DFT results

With DFT-PBEsol, we obtain for Ni3Ge2 [R-3m] a density of states within about 0.2 eV of the Fermi level of 0.582 states/eV per atom.
Calculations on Zn substituting for Ag (site 2 of 2) in Ag3NbSe2Te2 [Cmm2] (1 in 12) with revPBE0 (remark: doubtful) yield a computed widest gap near the Fermi level of 1.202 eV.
Calculations on Al2CoNi2 [I4/mmm, #139] with MACE-MPA-0 (machine-learned potential) yield an energy of formation of -0.49 eV/atom.
With DFT-r2SCAN, we obtain for Co5In2Ni [Cm, #8] a net moment of 1.21 μB/atom.